First-principles data

Compound & Case & Theory & Remark & Result \\
\hline
hydroxylated monoclinic HfO2(-111) (2.3 terminal and 2.3 bridging OH per nm²) with OH replaced by Br at 3.1 per nm² & recoil ejection of HfBr from the surface, HfBr (bridging ligands included) kicked normal to and out of the surface, 5 Hf-O, 1 Hf-Br and 1 Br-Hf bonds to the surface, Hf lying 2.05 Å below the top atom, 1.31 nm² lateral cell, 0 K & HSE06 on r2SCAN geometries & not checked against measurements & neutral HfBr removal energy at frozen geometry 21.10 eV \\
initially bare Si(100), with buckled dimers (p(2×2)), then modified (added Br: 13.5 per nm²) & recoil ejection of SiBr3 from the surface, kick along the outward normal to the group SiBr3 as a whole, which has 1 Si-Si bond to the surface and whose Si lies 2.04 Å below the highest atom, 1.18 nm² cell at 0 K & r²SCAN & this method missed its lab check on differences between elements' cohesive energies & neutral SiBr3 removal energy at frozen geometry 2.46 eV \\